DFT results

RPBE on rescaled r²SCAN geometries predicts that phosphorus trapped by the titanium vacancy in TiSi<sub>2</sub> [Fddd, No. 70] (remark: not checked against measurements; the lowest interstitial has a host atom off its site, which may take a high barrier to reach; in the undisturbed crystal it would dissolve less, bind to vacancies more strongly and perhaps move faster) has a log₁₀ c<sub>v</sub> for 50% P trapping at 100 °C (c<sub>v</sub> in vacancies per host atom) of -27.5, a log₁₀ c<sub>v</sub> for 50% P trapping at 400 °C (c<sub>v</sub> in vacancies per host atom) of -15.3 and a log₁₀ c<sub>v</sub> for 50% P trapping at 800 °C (c<sub>v</sub> in vacancies per host atom) of -9.6.